## ordered WS0.5Se1.5 (C2/m, No. 12), free-standing 2D crystal, 1 ML
DFT-LDA results
remark: doubtful
ionization energy: 5.6 eV